Simulation summary

| compound | space group | case | functional | result |
|---|---|---|---|---|
| W3AgO8 | C2/m, monoclinic | - | MACE-MPA-0 (machine-learned potential) | shear modulus (Hill average) 4.92 GPa; Young's modulus (Hill average) 12.92 GPa; Poisson's ratio (Hill average) 0.312; longitudinal speed of sound in a polycrystal 2.128 km/s; transverse speed of sound in a polycrystal 1.113 km/s; elastic Debye temperature 123.0 K |
| VPt7 | Fm-3m, cubic | - | PET-OMat-S (machine-learned potential) | shear modulus (Hill average) 66.77 GPa; Young's modulus (Hill average) 183.0 GPa; elastic constant C11 293.3 GPa; elastic constant C12 206.7 GPa; elastic constant C44 89.25 GPa; Poisson's ratio (Hill average) 0.370 |
| Fe9Al2Ge | P-3m1, trigonal | - | PET-OMat-S (machine-learned potential) | shear modulus (Hill average) 55.72 GPa; Young's modulus (Hill average) 146.9 GPa; elastic constant C11 253.9 GPa; elastic constant C12 90.70 GPa; elastic constant C13 59.37 GPa; elastic constant C33 286.9 GPa |
| CuInSTe | R3m, rhombohedral | - | PET-OMat-S (machine-learned potential) | shear modulus (Hill average) 14.76 GPa; Young's modulus (Hill average) 40.24 GPa; elastic constant C11 72.65 GPa; elastic constant C12 44.94 GPa; elastic constant C13 31.69 GPa; elastic constant C33 80.62 GPa |
| double perovskite Ba2ZnWO6 | - | - | vdW-DF3-opt2 | shear modulus (Hill average) 60.45 GPa; Young's modulus (Hill average) 158.4 GPa; elastic constant C11 187.8 GPa; elastic constant C12 114.4 GPa; elastic constant C44 84.46 GPa |
| Ca2PbBiO6 | R3, rhombohedral | - | MACE-MPA-0 (machine-learned potential) | shear modulus (Hill average) 44.82 GPa; Young's modulus (Hill average) 117.5 GPa; elastic constant C11 180.4 GPa; elastic constant C12 91.45 GPa; elastic constant C13 68.63 GPa; elastic constant C33 130.8 GPa |
| Nb6FeSb2 | P-62m, hexagonal | on the lattice of Zr6FeSb2 | MACE-MPA-0 (machine-learned potential) | shear modulus (Hill average) 19.77 GPa; Young's modulus (Hill average) 53.67 GPa; elastic constant C11 84.52 GPa; elastic constant C12 68.66 GPa; elastic constant C13 42.77 GPa; elastic constant C33 90.08 GPa |
| In2Ga4AlSb7 | R3m, rhombohedral | - | PET-MAD-S 1.6 (machine-learned potential) | shear modulus (Hill average) 24.84 GPa; Young's modulus (Hill average) 63.14 GPa; elastic constant C11 83.00 GPa; elastic constant C12 28.47 GPa; elastic constant C13 24.42 GPa; elastic constant C33 92.54 GPa |